Calculated properties

Compound	Space group	Case	Theory	Remark	Result
GaAlAs2	Cm	-	DFT (PBEsol)	-	volume 22.8 Å³ per atom
AsPSe4Y6	C2/m	-	N12	-	energy of formation -1.65 eV per atom
PbSTe	P63mc	-	rVV10	-	energy of formation -0.09 eV per atom
CsKAgF5	Pmmm	-	PET-MAD-S 1.6 (machine-learned potential)	doubtful: the cell and its end members may not have kept one structure	energy of mixing from Cs2AgF5 and K2AgF5 in the P4/mmm structure -0.885 meV/atom
Al4CuRh3	P4/mmm	-	r2SCAN meta-GGA	-	density 7.584 g/cm³; mean distance to the nearest neighbour 2.573 Å; lattice constant a 2.963 Å; lattice constant c 11.98 Å; mean distance from the Rh site to its 8 nearest neighbours 2.578 Å
Mo2Nb5V	C2	[100] axis strained uniaxially by -1.5%	r²SCAN+rVV10	-	density of states within about 0.2 eV of the Fermi level 0.957 states/eV per atom
hcp Ag	P63/mmc	-	HSE12s	without LO-TO splitting	top optical phonon 157 cm⁻¹
ordered Hg0.2Zn0.8S0.2Se0.8	R3m	-	TASK	-	mean electron mass 0.16 electron masses